Within PBEsol, tetragonal Zr₃Sc₃Ru₂Pt₄ [I4/mmm] (remark: doubtful) is found to have an alloy formation enthalpy from the P4/mmm parent compounds Sc₃RuPt₂ and Zr₃RuPt₂ of -9.435 meV atom⁻¹. Zr5ScRu2Pt4 [I4mm] was studied in rev-vdW-DF2 (remark: doubtful: it includes the strain energy of another functional's geometry), where its alloy formation enthalpy from the P4/mmm parent compounds Sc₃RuPt₂ and Zr₃RuPt₂ equals -2.003 meV atom⁻¹.